First-principles data

Crystal	System	Theory	Remark	Isotropic component of the germanium-73 hyperfine tensor [MHz]	⁷³Ge axial hyperfine parameter b (defined by A∥ = a + 2b) [MHz]
Ge	Bi_{Ge}–S_{Ge}, at the measured lattice, charge 0, spin 1/2, about Cs symmetry, nucleus: Ge with 4 Ge at 2.45 Å, 6.22 Å from the atom with the most spin	PBEsol on HSE06 geometries	this charge is never the stable one; sensitive to the k-mesh; the isotropic part lacks core polarization	-9.85	-0.27